Computed values

Within DFT-HSE06, ordered Cs0.5Rb0.5Br3 (I422) is found to have a calculated band gap of 3.11 eV.

WSeS (P-3m1) was studied in a calculation of masses (PBEsol's bands fitted to HSE06's, with spin-orbit coupling), where its electron Fermi-surface complexity factor calculated with the HSE06 hybrid functional equals 5.9, its HSE06 electron DOS mass equals 2.01 mₑ, its effective mass m* of electrons along the axis of smallest mass from the HSE06 hybrid functional equals 0.57 mₑ, its largest principal electron effective mass (HSE06) equals 0.63 mₑ, its smallest HSE06 direct gap between the first and second conduction bands near the band edge equals 0.04 eV and its assured electron Fermi-surface complexity factor Nv*K* at the HSE06 level equals 5.8.

Within DFT-r2SCAN, Ca2RhBN2 (P4/mmm) is found to have a theoretical density of 4.34 g/cc, an E_coh of 5.20 eV per atom and a density of states at the Fermi level of 0.028 per eV per atom.

Within DFT-r2SCAN, Ba2ZnMoO6 (barium zinc molybdenum oxide) (P-3m1) is found to have an electron band mass of 3.16 mₑ.

Ti2Se2S (P21/m) was studied in DFT-r2SCAN, where its ΔEf equals -1.44 eV per atom.

intermetallic Li5Pt2 (Ibam) was studied in r²SCAN+rVV10, where its max. eigenvalue of the ωp tensor equals 4.78 eV and its ħω_p,max − ħω_p,min equals 0.38 eV.

tetragonal KSbF6 (P42/mcm) was studied in r²SCAN+rVV10, where its cell volume per atom equals 16.1 Å^3/atom.

KHg2InO4 (potassium mercury indium oxide) (C2/m) (gap: HSE06, wavelength: 589, thickness: 500) was studied in r²SCAN with independent particles and HSE06's gap, where absorption reaches 1 per μm (remark: by direct transitions alone, 0.66 eV above the indirect gap), where its photon energy at which the absorption coefficient reaches 1 μm⁻¹ equals 3.29 eV.